Calculated properties

[DFT-HSE06] BiS2 (P21): electronic permittivity = 11.3, refractive index = 3.36, birefringence = 0.246, reflectance below the gap = 0.293, electronic polarisability = 13.3 Å³ per formula unit